wurtzite aluminium nitride, C-Mg pair (C_N–Mg_Al), charge +1, spin 1/2, about C1 symmetry, nucleus: N with 1 C at 1.59 Å and 3 Al at 1.83 to 1.99 Å, 1.59 Å from the atom with the most spin by r²SCAN on HSE06 geometries (remark: this charge is never the stable one) → quadrupole coupling eQVzz/h of ¹⁴N 4.43 MHz, net spin on the atom (in its Voronoi cell) 0.084 electrons